Calculated properties

Within r²SCAN with HSE06 band edges, P at the Si position in Ba<sub>2</sub>AgSi<sub>3</sub> (space group Fddd) (Wyckoff position 16f (0.12, 0.47, 0.12)) is found to have a trap level E<sub>t</sub> − E<sub>v</sub> (0/+) of 0.16 eV and a trap depth E<sub>c</sub> − E<sub>t</sub> (0/+) of 0.01 eV. A Sn-on-Sr antisite defect in SrSnO<sub>3</sub> (space group Cmcm) was studied in r²SCAN with HSE06 band edges, where its trap level E<sub>t</sub> − E<sub>v</sub> (0/2+) equals 2.36 eV and its trap depth E<sub>c</sub> − E<sub>t</sub> (0/2+) equals 1.77 eV.